luzonite-type In3GaAs4 (P-43m), interstitial In by r²SCAN+rVV10 with HSE06 band edges (remark: further charges may be stable) -> unpaired electron number in the q = +3 state 0.00, unpaired electron number in the q = +2 state 1, unpaired electron number in the q = +1 state 0.00
YGe3(010)/GaSb(100) by r²SCAN+rVV10 (remark: this method failed a lab check: work of separation) -> separation work 1.84 J/m2
Cmc21 Sr2Nb2O7(010) on Pnnm FeSe2(101) by r²SCAN+rVV10 with HSE06 band edges -> valence band discontinuity ΔE_v (positive if higher in Sr2Nb2O7) -2.20 eV, conduction band discontinuity ΔE_c (positive if higher in Sr2Nb2O7) 0.41 eV
CrTiB3 (Cmcm, No. 63) by r²SCAN with spin–orbit coupling -> MAE density 0.21 MJ/m³, MAE 0.056 meV per magnetic atom
Al4CO4 (Cmc21) by r2SCAN meta-GGA (remark: signs depend on the cell's orientation) -> second-harmonic generation coefficient d33 -1.28 pm/V, second-harmonic generation coefficient d31 -0.74 pm/V, second-harmonic generation coefficient d32 0.07 pm/V
IrNiScSi2 (I-4m2, No. 119) by r2SCAN meta-GGA -> V_zz at the Ir nucleus -3.72 ×10²¹ V/m², iridium electric field gradient (EFG) asymmetry parameter 0.07, magnitude of the Ir quadrupole coupling constant 73.3 MHz, Ir NQR frequency ν_NQR (highest line) 36.7 MHz
Ru2Ir (Pnma), 193Ir Mössbauer spectrum by r2SCAN meta-GGA -> electric quadrupole splitting at the iridium nucleus -0.22 mm/s, V_zz at the Ir nucleus -1.43 ×10²¹ V/m², iridium electric field gradient (EFG) asymmetry parameter 0.20
Ca3BN3 (P4/mmm, No. 123), O at the N position, Wyckoff 1c, x = 0.5, y = 0.5, z = 0, in the chemical potential limit that most favors the defect by r²SCAN with HSE06 band edges -> energy of formation for net charge 0 with the electron chemical potential at the VBM 0.07 eV
Ti2Ir (I4/mmm) by r2SCAN meta-GGA -> position of the lowest plasmon resonance 11.00 eV, spectral width of the hyperbolic regime 0.00 eV
NaHgPaCl6 (P-31c) by r²SCAN+rVV10 -> V_zz at the Hg nucleus -1.78 ×10²¹ V/m², mercury electric field gradient (EFG) asymmetry parameter 0.00
NiRhIr2 (C2/m) by r2SCAN meta-GGA -> nickel electric field gradient (EFG) asymmetry parameter 0.49, V_zz at the Rh nucleus 2.94 ×10²¹ V/m²
alpha-Li2IrO3 (C2/m) by optB88-vdW -> volume per atom 9.1 Å^3/atom
Fe8Zr3Sc (R3m, No. 160) by r²SCAN with spin–orbit coupling -> MAE density 0.052 MJ/m³, MAE 0.0072 meV per magnetic atom, anisotropy field B_a 0.14 T, upper limit of the energy product 87 kJ/m³
In4IrCa (Cmcm, No. 63), 193Ir Mössbauer spectroscopy by r2SCAN meta-GGA -> electric quadrupole splitting at the iridium nucleus -1.18 mm/s, V_zz at the Ir nucleus -6.74 ×10²¹ V/m², iridium electric field gradient (EFG) asymmetry parameter 0.92
CaAlTaO5 (C2/c), Ta on Al's site, in the growth that favours it most by r²SCAN with HSE06 band edges (remark: further charges may be stable) -> E_form (E_F at midgap) -1.73 eV
In3GaN4 (Cm), V on Ga's site, in equilibrium with the phases into which the crystal would decompose by r²SCAN with HSE06 band edges (remark: further charges may be stable; Its formation energy is below zero at every Fermi level, so either the crystal takes up this defect in bulk, or a competing phase that would limit it isn't listed) -> E_form (E_F at midgap) -1.09 eV